Calculated properties

DFT-r2SCAN run on Ta₂Zr₃Si₃C (213̄0) (space group P6₃/mcm) finished: WF = 4.52 eV
DFT-r2SCAN run on CaTh3C2 (space group I4/mmm), face: (0 0 1) finished: contribution of {001} to the surface area of the equilibrium crystal shape (ECS) = 20 %
the study of a defect (r2SCAN, against HSE06's band edges) run on Ag2Te4O11 (space group P-1), N on O's site finished: defect formation energy (DFE) with EF at the center of the band gap, under defect-favoring growth conditions = 4.20 eV
DFT-r2SCAN run on Ir₂Co₅ (space group C2/m) finished: mass density = 13.25 g/cm3, E_compound − E_competing phases = 36 meV atom⁻¹, cohesion energy = 5.38 eV/atom, Fermi-level density of states = 0.76 per eV per atom
r2SCAN+rVV10 run on fcc La (space group Fm-3m) finished: modulus of rigidity = 12 GPa, modulus of elasticity in tension = 32 GPa [measured: La (P63/mmc): Young's modulus = 38.2 GPa; La (dhcp, P63/mmc): shear modulus = 14.9 GPa]
r2SCAN+U run on Fe2Cr3O12 (space group P-1) finished: atomic volume = 13.4 A^3/atom
DFT-r2SCAN run on Fe₂USiC (space group Cmcm) finished: incompressibility = 143 GPa
DFT-r2SCAN run on La₂SrO₃S (112̄0) (space group R3m) finished: E_surf = 0.94 J/m2
DFT-r2SCAN run on TiCrO₅ (space group Pnma) finished: total magnetic moment per atom = 0.00 μ_B/atom
the study of adsorption in HSE06 (starting from r2SCAN's structures) run on Re₂W₃C₄ (0001) (space group P6₃/mmc) finished: adsorption energy E_ads of H at the HSE06 level = -0.64 eV, adsorption energy E_ads of Cl at the HSE06 level = -1.91 eV, HSE06 adsorption energy of H relative to that of Cl = 1.27 eV
DFT-r2SCAN run on Lu₂OCl₄ (space group P4₂/n) finished: mass density = 5.39 g/cm3, E_compound − E_competing phases = 123 meV atom⁻¹, cohesion energy = 5.18 eV/atom
r2SCAN+rVV10 run on GeAs₂O₇ (space group P1̄) finished: conduction-band density of states effective mass = 0.45 m0, hole density-of-states effective mass = 6.93 m0, closest approach in energy of the next band to the lowest conduction band in the vicinity of the CBM = 1.97 eV, m*e along the lightest axis = 0.43 m0, maximum directional electron effective mass = 0.49 m0, absolute CBM offset between spin channels = 0.00 eV